Compound & Space group & Method & Net moment [μB/atom] \\
\hline
CsRuF5 & C2/c & r2SCAN & 0.00 \\